First-principles data

According to r²SCAN+rVV10, CoCaF4 (space group #88) (remark: doubtful) has an electron effective mass of 8.95 electron masses.
At the EAM (force field) level, CoAg2Al2 (space group R3m) shows an elastic constant C44 of 32.80 GPa, a Poisson's ratio (Hill average) of 0.352, a longitudinal speed of sound in a polycrystal of 4.981 km/s, a transverse speed of sound in a polycrystal of 2.381 km/s and an elastic Debye temperature of 318.7 K.
At the PBEsol level, Al2W3Ta3 (space group #155) shows a formation energy of -0.11 eV per atom.
According to rVV10, the neutral v(S) defect (site 2 of 6) in WTaS3Se (space group #6) (supercell size: 24 atoms, reference: pure elements) has a formation energy of 2.98 eV.
At the HSE06 level, the (010) surface of LaYNiCu (space group Amm2) (7.5 Å film) shows a density of states within about 0.2 eV of the Fermi level of 0.451 states/eV per atom.
At the r²SCAN+D3(BJ)+SOC level, L12 AgPt3 shows a density of states within about 0.4 eV of the Fermi level of 0.853 states/eV per atom.
At the HSE06 level, the Ge(Si) defect in HfBeSi (space group #194) (1 out of 24) shows a theoretical gap between filled and empty levels of 0.000 eV.
According to r2SCAN, the Zr(Gd) defect (3-fold site) in Gd3CI3 (space group #11) (1 out of 12) has a spin polarisation near the Fermi level of -11.84 %, a net spin moment of the cell of 79.25 μB and a largest spin moment on one atom of 6.887 μB.
At the r2SCAN level, the As(In) defect in InSb (space group #156) (1 out of 18) shows a lattice constant a of 4.624 Å, a lattice constant c of 7.609 Å, a mean distance from the doped site to its 4 nearest neighbours of 2.822 Å and a change in volume per atom of 0.010 %.
According to HSE06, the neutral v(Zn) defect (site 1 of 2) in Zn3Cu2 (space group #43) (30 atoms per supercell) (remark: doubtful) has a density of states within about 0.4 eV of the Fermi level of 0.167 states/eV per atom.
According to LDA, InAgAu(001) (space group #129) (t_film = 8.7 Å) has a density of states within about 0.2 eV of the Fermi level of 0.327 states/eV per atom.
According to PBEsol, Si substituting for C (next to 3 Ta and 3 V) in HfTaVC2 (space group R3m) (1 in 14) has a density of states within about 0.4 eV of the Fermi level of 0.494 states/eV per atom.
According to PBEsol, SnCoTi4 (space group #124) has an elastic constant C33 of 252.1 GPa, an elastic constant C44 of 57.69 GPa, a Poisson's ratio (Hill average) of 0.344, a longitudinal speed of sound in a polycrystal of 5.475 km/s, a transverse speed of sound in a polycrystal of 2.667 km/s and an elastic Debye temperature of 349.4 K.
According to PBEsol, the neutral Va(V) defect (site 4 of 5) in V5O12 (space group #1) (34 atoms per supercell) (remark: doubtful: the cell, or its vacuum, may be too small for this result) has a net spin moment of the cell of 3 μB and a largest spin moment on one atom of 1.682 μB.
At the r2SCAN level, VRbCl6 (space group #44) (remark: doubtful) shows an electron effective mass of 2.01 electron masses.
At the r2SCAN level, the neutral Va(V) defect (8-fold site) in Pd2V3 (space group #139) (25 atoms per supercell) shows a density of states within about 0.4 eV of the Fermi level of 0.862 states/eV per atom.